Simulation summary

DFT-HSE06 predicts that HgSiCl6 [No. 148] has a ΔHf of -0.81 eV atom⁻¹.
r2SCAN+rVV10 predicts that CaLaCu2Si4 [Amm2] has a ΔHf of -0.54 eV atom⁻¹.
DFT-r2SCAN predicts that TiGe [No. 65] has a ΔHf of -0.49 eV atom⁻¹.
WC predicts that Bi3AsS3 [No. 11] (remark: doubtful: it includes the strain energy of another functional's geometry) has a ΔHf of -0.25 eV atom⁻¹.
DFT-HSE06 predicts that CoNbNO [No. 129] has a ΔHf of -0.52 eV atom⁻¹.
OFR2 gives Pt5SnSb [P4/mmm] a ΔHf of -0.32 eV atom⁻¹.
MS-B86bl gives Au2VNb3 [No. 12] (remark: doubtful: it includes the strain energy of another functional's geometry) a ΔHf of -0.15 eV atom⁻¹.
PET-OMat-S (machine-learned potential) gives PtScNS [No. 123] a ΔHf of -0.64 eV atom⁻¹.
WC predicts that Cd5SeTe4 [No. 119] (remark: doubtful: it includes the strain energy of another functional's geometry) has a ΔHf of -0.39 eV atom⁻¹.
SevenNet-l3i5 (machine-learned potential) predicts that Zr6O3N [R32] (R32 order with 0% unlike pairs) has a ΔHf of -1.91 eV atom⁻¹.
DFT-HSE06 gives Ru3Cu5Ni4 [No. 156] a ΔHf of 0.21 eV atom⁻¹.
MACE-MPA-0 (machine-learned potential) gives Sn4CoMn3 [No. 123] (remark: doubtful: it relaxed to a cell whose proportions differ from the given one's by over 8%) a ΔHf of 0.19 eV atom⁻¹.
DFT-PBEsol gives NaMnAsO4 [I-4] a ΔHf of -1.49 eV atom⁻¹.
r2SCAN+D3(BJ) predicts that C10H12N2 [P-1] has a ΔHf of -0.12 eV atom⁻¹.
MACE-MPA-0 (machine-learned potential) gives Au3Zr5 [No. 123] a ΔHf of -0.43 eV atom⁻¹.
DFT (LDA) predicts that CuNaH2S2 [No. 6] (remark: doubtful: it includes the strain energy of another functional's geometry) has a ΔHf of -0.49 eV atom⁻¹.